compound, theory, remark, "formation energy taking CH4(g), H2O(g) and H2(g) as reference states [eV]"
COH adsorbed on Co/Si-terminated CoSi(100), optB88-vdW//rev-vdW-DF2, the same calculation in rev-vdW-DF2 missed its lab check, 2.13